Compound, System, Method, Remark, Result
Si–O bond cleavage in Si(OH)3-OHf(OH)3 (hafnium silicate cluster model) by HF with H3O⁺ in aqueous solution, "reactants plus 3 explicit H2O, preformed etchant complex conc. 1 M, associative mechanism", ωB97M-V/C-PCM//B3LYP-D4, "this method missed its lab check; the metal has fewer neighbors than in many solids, so may react far more easily than its film; the metal may hold too few waters; forms with a further bridge, which can be much lower, were left out", "Gibbs energy of activation at 25 °C taken as the largest increase from the reactants or any preceding minimum 53.5 kJ/mol; log10 k (Eyring, per bond, k in s⁻¹, 25 °C, 1 M preassociated etchant) 3.4"
Si–N bond scission by NH4⁺/HF2⁻ in water for the Si(NHSiH3)2(OH)-NHSiH3 cluster model of silicon nitride, "reactants plus 3 explicit H2O, preformed etchant complex conc. 1 M, associative mechanism", ωB97M-V/C-PCM//B3LYP-D4, this method missed its lab check; ωB97M-V's Si-N barriers are far below those from measured etch rates, "Gibbs energy of activation at 25 °C taken as the largest increase from the reactants or any preceding minimum 65.2 kJ/mol; log10 k (Eyring, per bond, k in s⁻¹, 25 °C, 1 M preassociated etchant) 1.4"
Si–O bond cleavage in Si(OH)3-OZr(OH)3 (zirconium silicate cluster model) by HF with H3O⁺ in aqueous solution, "reactants plus 3 explicit H2O, preformed etchant complex conc. 1 M, associative mechanism", PBE0-D3(BJ)/SMD//B3LYP-D4, "this method missed its lab check; the metal has fewer neighbors than in many solids, so may react far more easily than its film; the metal may hold too few waters; forms with a further bridge, which can be much lower, were left out", "Gibbs energy of activation at 25 °C taken as the largest increase from the reactants or any preceding minimum 49.4 kJ/mol; log10 k (Eyring, per bond, k in s⁻¹, 25 °C, 1 M preassociated etchant) 4.1"
the aqueous cleavage of the Si-O bond of Si(NH2)2(OH)-OSiH3 (a cluster model of silicon oxynitride) by HF2⁻, "3 further explicit waters, etchant at 1 mol/L, a second alternative to the lowest path found, associative path", ωB97M-V/SMD//B3LYP-D4, this method missed its lab check, Gibbs energy of activation at 25 °C taken as the largest increase from the reactants or any preceding minimum 78.1 kJ/mol